r2SCAN run on NbP [I41md], NbAs-type structure, in shear on (001) along [110], other stresses relaxed finished: smallest niobium–phosphorus separation at maximum stress between atoms that were neighbours at zero strain = 2.47 angstrom, maximum Nb–P bond length at peak stress (bonds as defined in the unstrained crystal) = 2.74 angstrom